We ran r²SCAN+rVV10 on Cs2(OH)At (P21/m) and found that its atomic volume is 34.7 Å³/atom.

When Cs3Pb2Cl4F3 (Imm2) is calculated with r²SCAN+rVV10, the atomic volume is 31.1 Å³/atom.

When C26H48Cl2P2Pd (P1) is calculated with r²SCAN+rVV10, the atomic volume is 8.4 Å³/atom.

When Al2Pd2Sr3 (Pbcm, orthorhombic) is calculated with r2SCAN, the atomic volume is 26.5 Å³/atom.

We ran r²SCAN+rVV10 on Br5K2Rh (Cmcm, orthorhombic) and found that its atomic volume is 31.4 Å³/atom.

We ran r2SCAN on HfRh2Zr3 (P4mm, tetragonal) and found that its atomic volume is 19.1 Å³/atom.

We ran r2SCAN on Mg5PdSn (P4/mmm, tetragonal) and found that its atomic volume is 21.4 Å³/atom.

We ran r2SCAN on In3ScY12 (P4/mmm, tetragonal) and found that its atomic volume is 29.6 Å³/atom.

When Au5GaZn4 (P4/mmm, tetragonal) is calculated with r2SCAN, the atomic volume is 15.9 Å³/atom.

We ran r²SCAN+rVV10 on Br6HoNa2Tl (R3, rhombohedral) and found that its atomic volume is 32.1 Å³/atom.

When LaN4Pu2 (Cmc21, orthorhombic) is calculated with r2SCAN, the atomic volume is 15.4 Å³/atom.

When As2In2ORb2 (C2/m, monoclinic) is calculated with r²SCAN+rVV10, the atomic volume is 27.0 Å³/atom.

We ran r2SCAN on AsGeNSr2 (P21/m, monoclinic) and found that its atomic volume is 23.6 Å³/atom.

We ran r2SCAN on B4MoNi2 (Immm, orthorhombic) and found that its atomic volume is 8.3 Å³/atom.

When BaRuInGa2 (P4/mmm) is calculated with r2SCAN, the atomic volume is 24.3 Å³/atom.

When RhRu2Ta (P4/mmm, tetragonal) is calculated with r2SCAN, the atomic volume is 14.5 Å³/atom.